DFT results

According to r2SCAN+SOC, AgMg₂InTe₄ (I4̄2m, No. 121) has a undoped Seebeck coefficient (a, 900 K) of -476 μV/K and a undoped Seebeck coefficient (c, 900 K) of -381 μV/K.
At the r2SCAN and PBEsol+U level, Y₆NiSi₂S₁₄ (P3, No. 143) shows an elastic constant (C15) of -0.8 GPa.